{"formula": "hexagonal MnZrSi", "sg": "#189", "case": "double counting: fixed, bands: pbesol, kelvin: 600", "xc": "PBEsol+DMFT at 600 K with a fixed double counting", "spectral weight on magnetic ions normalised to the total at the poorer edge of the DMFT energy gap, assigned 0 if there is no gap or a broad band sets it [%]": 0.00}